Computed values

When CHC adsorbed on Ni/Si-terminated NiSi(111) (surface cell area 1.16 nm²) is calculated with rev-vdW-DF2 (remark: not checked against measurements; the surface itself rearranges; at best metastable in rev-vdW-DF2), the mean formation energy per adsorbate (8.6 per nm², against CH4(g) and H2(g)) is 3.52 eV.